Simulation summary

HSE06 run on orthorhombic F1 H2 O1 Rb1 (space group Pnma, orthorhombic), Cl dopant on a F site (ClF), 1/8 substitution finished: substitutional energy = 1.83 eV
vdW-DF2 run on orthorhombic ordered In0.5Ga0.5As (space group Pmm2, orthorhombic), Al dopant on an In site (AlIn) (site 1 of 2), 1/6 substitution finished: substitutional energy = -0.88 eV
WC run on tetragonal Au1 In1 Pt6 (space group P4/mmm, tetragonal), Ga dopant on a Pt site (GaPt) (next to 4 Au and 8 Pt), 1/24 substitution (remark: doubtful: it includes the strain energy of another functional's geometry) finished: substitutional energy = -1.08 eV
vdW-DF run on monoclinic F6 In1 Pt1 (space group C2/m, monoclinic), Zn dopant on an In site (ZnIn), 1/4 substitution (remark: doubtful: it includes the strain energy of another functional's geometry) finished: substitutional energy = 0.32 eV
r2SCAN+rVV10 run on orthorhombic Ba1 Cu1 Te3 Y1 (space group Cmcm, orthorhombic), Sb dopant on a Te site (SbTe) (6-fold site), 1/18 substitution (remark: doubtful) finished: substitutional energy = 1.92 eV
HSE06 run on tetragonal Al4 Ni5 Sc1 (space group P4/mmm, tetragonal), Cu dopant on a Ni site (CuNi) (14-fold site), 1/20 substitution finished: substitutional energy = 0.91 eV
r2SCAN+rVV10 run on monoclinic As1 Ga4 In1 P4 (space group Cm, monoclinic), Sn dopant on a Ga site (SnGa) (site 3 of 4), 1/12 substitution finished: substitutional energy = 1.98 eV
HSE06 run on tetragonal Cs1 Hg1 Li1 Te2 (space group I-4m2, tetragonal), Au dopant on a Hg site (AuHg), 1/5 substitution (remark: doubtful: it includes the strain energy of another functional's geometry) finished: substitutional energy = 1.14 eV
r2SCAN run on monoclinic In2 Ni6 Sb1 Sn1 (space group P2, monoclinic), Pb dopant on an In site (PbIn) (site 2 of 2), 1/6 substitution finished: substitutional energy = 0.43 eV
r2SCAN run on Ti2MnPt2CuAl2 (space group P-4m2), Ge substituting for Al, 1 in 8 finished: substitutional energy = 1.43 eV
PET-OMat-S (machine-learned potential) run on rock-salt InSe (space group Fm-3m), Sr substituting for In, 1 in 16 finished: substitutional energy = -2.59 eV
SevenNet-0 (machine-learned potential) run on L21 TiCu2Al, Ag dopant on a Cu site (AgCu), 1/16 substitution finished: substitutional energy = 0.60 eV
HSE06 run on β-In2S3, Ge dopant on an In site (GeIn) (site 1 of 3), 1/16 substitution (remark: doubtful: it includes the strain energy of another functional's geometry) finished: substitutional energy = 1.92 eV
r2SCAN+rVV10 run on rhombohedral In1 N1 Ti3 (space group R-3m, rhombohedral), S dopant on a N site (SN), 1/7 substitution (remark: doubtful: the cells may be in different spin or electronic states, so their differences needn't come from the stated change) finished: substitutional energy = 1.42 eV
HSE06 run on tetragonal Al1 O6 Sr2 Zr1 (space group I4/mmm, tetragonal), N dopant on an O site (NO), 1/18 substitution finished: substitutional energy = 4.83 eV
PET-OMat-S (machine-learned potential) run on cubic Al1 Sn1 V6 (space group Pm-3, cubic), Ga dopant on an Al site (Ga_Al), 1/4 substitution finished: substitutional energy = -0.07 eV
HSE06 run on trigonal Au4 Ga3 Sb3 (space group P3m1, trigonal), Zn dopant on an Au site (ZnAu) (site 3 of 4), 1/12 substitution finished: substitutional energy = 0.58 eV
r2SCAN+SOC run on hexagonal Bi1 P1 Ti2 (space group P63/mmc, hexagonal), S dopant on a P site (SP), 1/8 substitution (remark: doubtful: it includes the strain energy of another functional's geometry) finished: substitutional energy = -0.47 eV
r2SCAN+rVV10 run on monoclinic Sc2O3, La dopant on a Sc site (LaSc) (site 3 of 3), 1/12 substitution finished: substitutional energy = 1.84 eV
HSE06 run on rhombohedral Ir1 Ni3 Sc2 (space group R-3m, rhombohedral), Lu dopant on a Sc site (LuSc), 1/8 substitution finished: substitutional energy = 0.12 eV
PBEsol run on cubic Ni2 O4 Si1 (space group Fd-3m, cubic), C dopant on a Ni site (CNi), 1/16 substitution finished: substitutional energy = 4.78 eV
PBEsol run on pyrite-type PdN2, Pt dopant on a Pd site (PtPd), 1/16 substitution (remark: doubtful) finished: substitutional energy = -0.01 eV
HSE06 run on tetragonal In1 Mg2 Nb1 (space group P4/mmm, tetragonal), Cd dopant on an In site (CdIn), 1/8 substitution finished: substitutional energy = 0.48 eV
vdW-DF run on cubic Li1 Pd1 Sc1 Sn1 (space group F-43m, cubic), Ga dopant on a Sn site (GaSn), 1/8 substitution (remark: doubtful: it includes the strain energy of another functional's geometry) finished: substitutional energy = 0.26 eV
rMS-RPBEl run on Mg4IrNiIn2 (space group P-6m2), Cd substituting for Mg (next to 3 In, 3 Ir, 4 Mg and 1 Ni), 1 in 16 (remark: doubtful: it includes the strain energy of another functional's geometry) finished: substitutional energy = 0.23 eV
PBEsol run on tetragonal Ca1 La5 (space group P4/mmm, tetragonal), Hf dopant on a Ca site (HfCa), 1/4 substitution finished: substitutional energy = 1.01 eV
r2SCAN run on rock-salt SnTe, Cl dopant on a Te site (ClTe), 1/16 substitution finished: substitutional energy = 0.03 eV
PET-MAD-S 1.6 (machine-learned potential) run on orthorhombic Ga4 N1 P2 Sb1 (space group Pmm2, orthorhombic), Te dopant on a Sb site (TeSb), 1/4 substitution finished: substitutional energy = -0.28 eV
PBEsol run on cubic Al1 Co1 Cu1 (space group F-43m, cubic), Cd dopant on a Cu site (CdCu), 1/16 substitution (remark: doubtful: the cells may be in different spin or electronic states, so their differences needn't come from the stated change) finished: substitutional energy = 1.05 eV
MS-PBEl run on tetragonal Au1 Cu2 S4 Sb1 (space group I-42m, tetragonal), Ni dopant on an Au site (NiAu), 1/4 substitution (remark: doubtful: it includes the strain energy of another functional's geometry) finished: substitutional energy = -0.67 eV
r2SCAN run on rhombohedral Bi2 Cd1 O6 Pb1 (space group R3, rhombohedral), N dopant on an O site (NO) (site 1 of 2), 1/24 substitution finished: substitutional energy = 4.40 eV
HSE06 run on Sr2Ag4SnGe3 (space group C222), Pd substituting for Ag (site 1 of 3), 1 in 12 finished: substitutional energy = -1.09 eV